{"formula": "monoclinic Ca6 Cu2 Sn7", "sg": "No. 12", "xc": "r2SCAN", "average phonon frequency of the Ca atoms [1/cm]": 153, "average phonon frequency of the Cu atoms [1/cm]": 121, "average phonon frequency of the Sn atoms [1/cm]": 101}
{"formula": "tetragonal Ba2 Se2 Te1", "sg": "No. 139", "xc": "r2SCAN and r2SCAN+rVV10", "high-frequency dielectric constant": 6.67, "ionic contribution to the dielectric constant": 10.4, "refractive index n": 2.58, "refractive index anisotropy (Δn)": 0.754, "below-bandgap Fresnel reflectance": 0.195, "electronic polarisability [Å³ per formula unit]": 26.6}